Relaxed structures from a DFT study of the aqueous equilibrium [Ge(H2O)4]²⁺ + C6H4O2²⁻ ⇌ [Ge(C6H4O2)(H2O)] + 3 H2O; ligand, in any protonation state: catecholate

They can include metastable forms and fragments. Learned potentials proposed many of the starting structures.

A dissolved species (6 C, 1 Ge, 6 H and 3 O atoms, singlet), relaxed in B3LYP-D4 in a continuum of water:
16
pbc="F F F"
Ge -1.18 -0.487 2.636
O -1.154 0.973 1.428
C -0.692 0.604 0.203
C -0.479 1.487 -0.855
C -0.002 0.986 -2.076
C 0.256 -0.381 -2.231
C 0.041 -1.273 -1.169
C -0.433 -0.778 0.046
O -0.685 -1.544 1.14
H -0.684 2.552 -0.721
H 0.17 1.672 -2.908
H 0.628 -0.762 -3.186
H 0.237 -2.342 -1.278
O 1.001 -0.029 3.073
H 1.553 0.032 2.272
H 1.425 -0.708 3.627

A dissolved species (6 C, 1 Ge, 8 H and 4 O atoms, singlet), relaxed in B3LYP-D4 in a continuum of water:
19
pbc="F F F"
Ge -1.48 -0.425 1.866
O -1.31 -0.915 0.039
C -0.223 -0.332 -0.529
C 0.156 -0.513 -1.86
C 1.301 0.139 -2.342
C 2.057 0.962 -1.499
C 1.679 1.147 -0.16
C 0.541 0.5 0.324
O 0.089 0.609 1.599
H -0.443 -1.158 -2.507
H 1.601 -0.001 -3.383
H 2.948 1.466 -1.881
H 2.261 1.787 0.508
O 0.116 -2.329 2.214
O -2.687 1.559 0.91
H 0.221 -2.509 3.162
H -0.271 -3.144 1.852
H -3.344 1.895 1.542
H -3.211 1.263 0.146

A dissolved species (6 C, 1 Ge, 4 H and 2 O atoms, singlet), relaxed in B3LYP-D4 in a continuum of water:
13
pbc="F F F"
Ge -2.467 -2.343 -0.658
O -1.882 -0.729 -1.395
C -0.829 -0.201 -0.716
C -0.193 0.997 -1.045
C 0.882 1.423 -0.256
C 1.311 0.662 0.842
C 0.674 -0.54 1.174
C -0.397 -0.965 0.388
O -1.103 -2.109 0.597
H -0.538 1.579 -1.903
H 1.391 2.358 -0.501
H 2.152 1.009 1.448
H 0.998 -1.142 2.026

A dissolved species (6 C, 1 Ge, 8 H and 4 O atoms, singlet), relaxed in B3LYP-D4 in a continuum of water:
19
pbc="F F F"
Ge 1.781 -1.636 1.431
O -0.033 -1.226 1.022
C -0.403 0.003 0.577
C -0.708 1.046 1.461
C -1.117 2.297 0.986
C -1.224 2.519 -0.39
C -0.919 1.489 -1.289
C -0.508 0.244 -0.812
O -0.19 -0.797 -1.653
H -0.621 0.854 2.533
H -1.349 3.097 1.693
H -1.542 3.492 -0.772
H -0.993 1.645 -2.369
O 1.387 -3.398 1.809
O 2.034 -2.072 -0.741
H 0.544 -3.695 1.428
H 2.85 -1.695 -1.11
H 1.285 -1.638 -1.223
H -0.275 -0.528 -2.581

A dissolved species with 12 outer waters (6 C, 1 Ge, 30 H and 15 O atoms, singlet), relaxed in B3LYP-D4 in a continuum of water:
52
pbc="F F F"
Ge -2.012 0.785 1.438
O -1.917 2.056 -0.015
C -1.502 1.492 -1.181
C -1.319 2.2 -2.368
C -0.881 1.514 -3.512
C -0.63 0.137 -3.464
C -0.819 -0.579 -2.271
C -1.256 0.102 -1.137
O -1.475 -0.491 0.07
H -1.514 3.274 -2.392
H -0.734 2.064 -4.445
H -0.29 -0.389 -4.359
H -0.63 -1.653 -2.219
O -0.082 1.225 1.982
H 0.672 1.001 1.332
H 0.157 0.783 2.855
O 0.751 -2 0.664
H -0.1 -1.556 0.442
H 0.843 -2.745 0.017
O -2.432 -3.294 2.953
H -2.947 -2.661 3.475
H -1.489 -3.039 3.101
O -1.723 -4.533 -1.471
H -2.185 -3.954 -0.806
H -2.002 -5.437 -1.258
O 1.907 0.495 0.488
H 1.956 0.833 -0.443
H 1.658 -0.456 0.426
O -2.929 -2.839 0.26
H -2.774 -3.039 1.214
H -2.445 -1.994 0.119
O 2.121 1.526 -2.026
H 1.922 2.486 -1.867
H 1.386 1.213 -2.581
O 0.93 -4.032 -1.151
H 1.363 -4.82 -0.789
H -0.021 -4.29 -1.272
O 1.607 4.137 -1.495
H 0.975 4.146 -0.737
H 2.44 4.523 -1.144
O 0.215 -2.57 3.222
H 0.789 -3.268 3.571
H 0.487 -2.44 2.27
O 0.457 -0.046 4.233
H 0.428 -0.993 3.943
H 1.359 0.096 4.558
O -0.194 4.12 0.619
H 0.271 3.752 1.386
H -0.856 3.425 0.396
O 4.042 5.174 -0.583
H 3.953 5.999 -0.081
H 4.471 4.561 0.035

A dissolved species with 12 outer waters (6 C, 1 Ge, 32 H and 16 O atoms, singlet), relaxed in B3LYP-D4 in a continuum of water:
55
pbc="F F F"
Ge 0.254 0.409 0.015
O 0.711 0.03 -1.802
C 1.586 0.939 -2.304
C 2.068 0.921 -3.612
C 2.971 1.915 -4.023
C 3.383 2.912 -3.133
C 2.901 2.932 -1.815
C 2.005 1.947 -1.404
O 1.481 1.868 -0.151
H 1.737 0.137 -4.297
H 3.35 1.905 -5.048
H 4.085 3.682 -3.461
H 3.216 3.704 -1.108
O 2.367 -1.006 0.439
O -1.354 1.823 -0.918
H 2.551 -0.999 1.39
H 2.116 -1.944 0.233
H -1.52 2.544 -0.26
H -2.167 1.262 -0.856
O -0.121 -2.565 -2.169
H 0.499 -2.987 -1.528
H 0.201 -1.637 -2.217
O -1.297 -2.374 2.033
H -2.035 -2.082 2.627
H -0.692 -1.617 1.987
O -2.711 1.017 2.211
H -2.988 0.705 1.316
H -1.775 0.764 2.268
O 0.134 -4.682 1.776
H 0.644 -4.864 2.58
H -0.413 -3.888 1.99
O 1.607 -3.532 -0.244
H 1.133 -4.001 0.486
H 2.342 -4.124 -0.526
O -2.359 -2.34 -0.551
H -1.581 -2.409 -1.159
H -1.978 -2.414 0.354
O -3.4 -1.386 3.476
H -3.271 -0.465 3.149
H -3.291 -1.331 4.438
O 0.834 3.953 1.478
H 1.25 3.782 2.336
H 1.154 3.228 0.887
O -1.847 3.566 1.153
H -0.9 3.705 1.406
H -2.166 2.803 1.681
O 3.69 -5.128 -1.133
H 4.537 -4.891 -0.723
H 3.575 -6.068 -0.922
O -3.389 0.126 -0.334
H -3.049 -0.803 -0.475
H -4.298 0.142 -0.669
O -3.421 5.815 1.412
H -2.852 5.01 1.36
H -3.506 5.995 2.36
